DFT results

When calcium iron nitride (Ca2FeN2) (C2/m, monoclinic) is calculated with DFT-r2SCAN, the vibrational free energy (50 K) is 57 meV/atom, the vibrational free energy (100 K) is 56 meV/atom, the vibrational free energy (200 K) is 46 meV/atom, the vibrational free energy (298 K) is 28 meV/atom, the vibrational free energy (600 K) is -65 meV/atom and the vibrational free energy (1000 K) is -244 meV/atom.